Simulation summary

- AgAl₅ (P4/mmm, tetragonal): optB88-vdW average DOS within approximately ±0.2 eV of the Fermi level 0.380 states/eV per atom